r2SCAN predicts that Li2BeZnAs2 (P-4m2) has an enthalpy of formation of -0.53 eV per atom.

r2SCAN predicts that Pb2GeS4 (Ibam) has a calculated smallest valence-to-conduction band separation at the same k-point of 1.05 eV. Experimentally, Pb2GeS4 (α, monoclinic, P21/c) has a band gap of 2.29 eV.